Computed values

| crystal | symmetry | system | theory | remark | result |
|---|---|---|---|---|---|
| CuCo₃ | P4/mmm | - | DFT (PBEsol) | - | formation energy 0.10 eV per atom |
| Ni₃Pt₃Fe | Cm | - | DFT (PBEsol) | - | net magnetic moment μ 0.80 μB/atom |
| Pd₂CaSb | Pnma | - | SCAN+rVV10 | - | N(E) within ~0.4 eV of EF 0.311 states/eV per atom |
| MoZnN₂ (11-20) | P6₃/mmc | 5.8 Å film | DFT (PBEsol) | - | γ_surf 2.70 J m-2 |
| ZnCd₇SeTe₇ | Cm | Sb_Te defect (site 3 of 7), 1 in 21 | mBEEF | doubtful: it includes the strain energy of another functional's geometry | energy of substitution 1.74 eV |
| Ir₂SrSi₂ | I4/mmm | neutral V_Si defect, 45-atom cell, from the pure elements | r2SCAN-L | doubtful: it includes the strain energy of another functional's geometry | defect formation energy 2.97 eV |
| MnV₂Ti₂ | I4/mmm | - | HSE06 hybrid DFT | - | calculated electronic band gap 0.00 eV |
| AlNiPdHf | P6₃mc | - | r2SCAN meta-GGA | - | N(E) within ~0.4 eV of EF 0.504 states/eV per atom |
| Ti₅Zr₃PN₇ | C2 | far pair | PET-OMAD-S (machine-learned potential) | - | pair interaction energy (negative = attractive) -0.263 eV |
| Pd₂Ca₂Sr (100) | P4/mbm | 11.8 Å film | r2SCAN+SOC | doubtful | N(E) within ~0.2 eV of EF 0.361 states/eV per atom |
| Al₃V₂ | - | thin (100)-oriented layer, about 9 Å thick ({310} on the underlying cubic axes), with In for the outermost Al | DFT (PBEsol) | - | mean nearest-neighbour distance 2.548 angstrom; vertical height h between the lowest and highest atoms 8.021 angstrom; nearest-neighbour separation between a substitutional atom and the host film 2.668 angstrom |
| RaPo3 | P4/mbm | - | DFT (PBEsol) | - | formation energy -0.74 eV per atom |
| Zr6N2O | Pnnm | - | r2SCAN meta-GGA | - | N(E) within ~0.4 eV of EF 0.649 states/eV per atom |
| tetragonal germanium monophosphide | - | neutral V_P defect, 32-atom cell | r2SCAN meta-GGA | - | N(E) within ~0.4 eV of EF 0.245 states/eV per atom |
| MgZnTe2 | - | (110) film, about 11 Å thick, with Se for the outermost Te | HSE06 hybrid DFT | - | conduction band minimum below the vacuum level 3.45 eV |
| Cd₇MgS₄Se₄ | P1 | neutral Mgᵢ defect, 32-atom cell | HSE06 hybrid DFT | - | calculated maximum bandgap in the neighbourhood of the Fermi energy 1.200 eV; calculated highest occupied to lowest unoccupied eigenvalue gap 0.572 eV |